DFT results

Within r2SCAN+rVV10, orthorhombic MgSrBaP$_2$ [No. 36] is found to have a √⟨u²⟩ per Cartesian component for Ba at 298 K of 0.109 Å, a √⟨u²⟩ per Cartesian component for Sr at 298 K of 0.097 Å, a √⟨u²⟩ per Cartesian component for Mg at 298 K of 0.101 Å and a √⟨u²⟩ per Cartesian component for P at 298 K of 0.096 Å.
monoclinic TiAl$_2$Cl$_8$ [No. 15] was studied in r2SCAN+U+rVV10, where its √⟨u²⟩ per Cartesian component for Al at 298 K equals 0.153 Å, its √⟨u²⟩ per Cartesian component for Ti at 298 K equals 0.152 Å and its √⟨u²⟩ per Cartesian component for Cl at 298 K equals 0.174 Å.
marcasite LiO$_2$ was studied in DFT-r2SCAN, where its √⟨u²⟩ per Cartesian component for Li at 298 K equals 0.120 Å and its √⟨u²⟩ per Cartesian component for O at 298 K equals 0.104 Å.
monoclinic Pr$_2$Br$_5$ [No. 11] was studied in r2SCAN+rVV10, where its √⟨u²⟩ per Cartesian component for Pr at 298 K equals 0.108 Å and its √⟨u²⟩ per Cartesian component for Br at 298 K equals 0.118 Å.
Within DFT-r2SCAN, MgCu4Sn-type Ni$_4$MgPr is found to have a √⟨u²⟩ per Cartesian component for Pr at 298 K of 0.078 Å, a √⟨u²⟩ per Cartesian component for Mg at 298 K of 0.099 Å and a √⟨u²⟩ per Cartesian component for Ni at 298 K of 0.081 Å.
orthorhombic Ta$_2$TiC$_3$ [No. 71] was studied in DFT-r2SCAN, where its √⟨u²⟩ per Cartesian component for Ti at 298 K equals 0.055 Å, its √⟨u²⟩ per Cartesian component for Ta at 298 K equals 0.049 Å and its √⟨u²⟩ per Cartesian component for C at 298 K equals 0.056 Å.
rhombohedral SnCr$_2$MnO$_6$ [No. 146] was studied in r2SCAN+U, where its √⟨u²⟩ per Cartesian component for Mn at 298 K equals 0.073 Å, its √⟨u²⟩ per Cartesian component for Cr at 298 K equals 0.055 Å, its √⟨u²⟩ per Cartesian component for Sn at 298 K equals 0.055 Å and its √⟨u²⟩ per Cartesian component for O at 298 K equals 0.068 Å.
CsRb2TlCl4 [P2/m] was studied in r2SCAN+rVV10, where its √⟨u²⟩ per Cartesian component for Cs at 298 K equals 0.178 Å, its √⟨u²⟩ per Cartesian component for Rb at 298 K equals 0.180 Å, its √⟨u²⟩ per Cartesian component for Tl at 298 K equals 0.195 Å and its √⟨u²⟩ per Cartesian component for Cl at 298 K equals 0.195 Å.
Within DFT-r2SCAN, LiScSiO4 [Pnma] is found to have a √⟨u²⟩ per Cartesian component for Li at 298 K of 0.131 Å, a √⟨u²⟩ per Cartesian component for Sc at 298 K of 0.065 Å, a √⟨u²⟩ per Cartesian component for Si at 298 K of 0.063 Å and a √⟨u²⟩ per Cartesian component for O at 298 K of 0.079 Å.
rhombohedral In$_4$MgCaS$_8$ [No. 160] was studied in DFT-r2SCAN, where its √⟨u²⟩ per Cartesian component for Ca at 298 K equals 0.127 Å, its √⟨u²⟩ per Cartesian component for Mg at 298 K equals 0.132 Å, its √⟨u²⟩ per Cartesian component for In at 298 K equals 0.120 Å and its √⟨u²⟩ per Cartesian component for S at 298 K equals 0.115 Å.
orthorhombic BiK$_2$F$_5$ [No. 62] was studied in DFT-r2SCAN, where its √⟨u²⟩ per Cartesian component for K at 298 K equals 0.143 Å, its √⟨u²⟩ per Cartesian component for Bi at 298 K equals 0.108 Å and its √⟨u²⟩ per Cartesian component for F at 298 K equals 0.153 Å.
Within DFT-r2SCAN, BaTb<sub>2</sub>PdO<sub>5</sub> [P4/mbm, No. 127] is found to have a √⟨u²⟩ per Cartesian component for Ba at 298 K of 0.083 Å, a √⟨u²⟩ per Cartesian component for Tb at 298 K of 0.064 Å, a √⟨u²⟩ per Cartesian component for Pd at 298 K of 0.059 Å and a √⟨u²⟩ per Cartesian component for O at 298 K of 0.089 Å.
Within r2SCAN+U+rVV10, rhombohedral CoMg$_3$Cl$_8$ [No. 166] is found to have a √⟨u²⟩ per Cartesian component for Mg at 298 K of 0.124 Å, a √⟨u²⟩ per Cartesian component for Co at 298 K of 0.121 Å and a √⟨u²⟩ per Cartesian component for Cl at 298 K of 0.120 Å.
Within DFT-r2SCAN, trigonal Al$_2$Y$_6$SiS$_{14}$ [No. 143] is found to have a √⟨u²⟩ per Cartesian component for Y at 298 K of 0.092 Å, a √⟨u²⟩ per Cartesian component for Al at 298 K of 0.089 Å, a √⟨u²⟩ per Cartesian component for Si at 298 K of 0.081 Å and a √⟨u²⟩ per Cartesian component for S at 298 K of 0.090 Å.
Within DFT-r2SCAN, orthorhombic ScLaS$_3$ [No. 62] is found to have a √⟨u²⟩ per Cartesian component for La at 298 K of 0.090 Å, a √⟨u²⟩ per Cartesian component for Sc at 298 K of 0.085 Å and a √⟨u²⟩ per Cartesian component for S at 298 K of 0.086 Å.
rhombohedral Ag$_2$TeCl$_6$ [No. 148] was studied in r2SCAN+rVV10, where its √⟨u²⟩ per Cartesian component for Ag at 298 K equals 0.257 Å, its √⟨u²⟩ per Cartesian component for Te at 298 K equals 0.162 Å and its √⟨u²⟩ per Cartesian component for Cl at 298 K equals 0.196 Å.